Calculated properties

formula, case, theory, remark, d(C–H) in the adsorbate [angstrom], d(C–Si) in the adsorbate [angstrom], largest Si-H bond length inside the adsorbate [angstrom]
SiH3CH3 adsorbed on Si-terminated tetragonal MoSi2(112) precovered with 3.6 (Cp) per nm², 1.65 nm² cell, rev-vdW-DF2, the search may have missed a lower arrangement of the layer, 1.10, 1.88, 1.50